Computed values

| Compound | Space group | System | Method | Result |
|---|---|---|---|---|
| Be2 Cd1 Mg3 Te6 | Cm | - | DFT (LDA) | theoretical band-gap energy 1.93 eV |
| O6 Pb1 Sc2 Ti1 | R3 | +3.6% biaxial strain in (0001), no Poisson relaxation | DFT (PBEsol) | static dielectric constant ε0 46.1 |
| Al1 Na1 P2 S3 Se3 | P1 | - | r²SCAN+D3(BJ) | atomic volume 22.4 Å^3/atom |
| ZnSc2Au | Fm-3m | - | hybrid DFT (HSE06) | theoretical band-gap energy 0.00 eV |